Computed values

| crystal | space group | system | method | remark | result |
|---|---|---|---|---|---|
| wurtzite BeO | P63mc, No. 186 | substitutional B impurity at the Be site (B_Be), overall spin moment 0 μB when the defect charge is +1, 1 μB when it is 0 | hybrid DFT (HSE06) | one charge is never the lowest (negative U); one vibration describes it poorly; from an extrapolated curve; such values missed their lab check | Huang-Rhys parameter for charge state 0, from the relaxed geometry of charge state +1 46 |
| beta-Ga2O3 | C2/m, No. 12 | C–H defect pair (C_O–H_i), O sublattice position coordinated by 3 Ga atoms, mean separation 1.91 Å, total spin magnetization 0 μB (charge state +3), 1 μB (charge state +2), metastable state of the +3 defect | DFT (r2SCAN) | it has rearranged away from the named sites; one charge is never the lowest (negative U); one vibration describes it poorly; such values missed their lab check | Huang-Rhys parameter for charge state +3, from the relaxed geometry of charge state +2 26; effective vibrational quantum ħΩ at charge +3 along the generalized coordinate Q between charge states +3 and +2 80 meV; effective vibrational quantum ħΩ at charge +2 along the generalized coordinate Q between charge states +3 and +2 47 meV |
| α-Al2O3 | - | F–H defect pair (F_O–H_i), N↑ − N↓ equivalent to 0 μB at q = +2 and 1 μB at q = +1, higher-lying local minimum at q = +2 | DD-r2SCAN | one charge is never the lowest (negative U); the pair isn't bound at some charges; one vibration describes it poorly; such values missed their lab check | Huang-Rhys parameter for charge state +2, from the relaxed geometry of charge state +1 35; effective vibrational quantum ħΩ at charge +2 along the generalized coordinate Q between charge states +2 and +1 144 meV; effective vibrational quantum ħΩ at charge +1 along the generalized coordinate Q between charge states +2 and +1 72 meV; emission FWHM at 0 K for hole capture in charge state +1 0.72 eV |
| wurtzite GaN | P63mc | P on N's site next to a vacancy of Ga, net spin 1 μB at charge 0 and 0 μB at charge -1 | DFT (r2SCAN) | the same atoms are lower as another defect; it has rearranged away from the named sites; one charge would lose its carrier to a band; one vibration describes it poorly; such values missed their lab check | Huang-Rhys parameter for charge state 0, from the relaxed geometry of charge state -1 50; effective vibrational quantum ħΩ at charge 0 along the generalized coordinate Q between charge states 0 and -1 37 meV; effective vibrational quantum ħΩ at charge -1 along the generalized coordinate Q between charge states 0 and -1 29 meV; emission FWHM at 0 K for hole capture in charge state -1 0.31 eV |
| α-quartz SiO2 | P3221, No. 154 | Mg–vacancy defect pair (Mg_Si–V_O), N↑ − N↓ equivalent to 0 μB at q = 0 and 1 μB at q = -1, higher-lying local minimum at q = -1 | HISS | one vibration describes it poorly; such values missed their lab check | Huang-Rhys parameter for charge state 0, from the relaxed geometry of charge state -1 89; effective vibrational quantum ħΩ at charge 0 along the generalized coordinate Q between charge states 0 and -1 32 meV; effective vibrational quantum ħΩ at charge -1 along the generalized coordinate Q between charge states 0 and -1 17 meV; emission FWHM at 0 K for hole capture in charge state -1 0.54 eV |
| o-HfO2 | Pca21, No. 29 | O self-interstitial (O_i), N↑ − N↓ equivalent to 0 μB at q = +2 and 1 μB at q = +1, higher-lying local minimum at q = +2 | DFT (r2SCAN) | one charge is never the lowest (negative U); one vibration describes it poorly; one charge would lose its carrier to a band; from an extrapolated curve; such values missed their lab check | Huang-Rhys parameter for charge state +2, from the relaxed geometry of charge state +1 22 |
| BN | F-43m | interstitial B, net spin 0 μB at charge +1 and 1 μB at charge 0, in a metastable form at charge +1 | hybrid DFT (HSE06) | one vibration describes it poorly; such values missed their lab check | Huang-Rhys parameter for charge state +1, from the relaxed geometry of charge state 0 9.9; effective vibrational quantum ħΩ at charge +1 along the generalized coordinate Q between charge states +1 and 0 96 meV; Huang-Rhys parameter for charge state 0, from the relaxed geometry of charge state +1 23; effective vibrational quantum ħΩ at charge 0 along the generalized coordinate Q between charge states +1 and 0 102 meV |
| wurtzite AlN | - | O interstitial defect (O_i), overall spin moment 0 μB when the defect charge is 0, 1 μB when it is -1 | hybrid DFT (HSE06) | one charge is never the lowest (negative U); one vibration describes it poorly; from an extrapolated curve; such values missed their lab check | Huang-Rhys parameter for charge state -1, from the relaxed geometry of charge state 0 84 |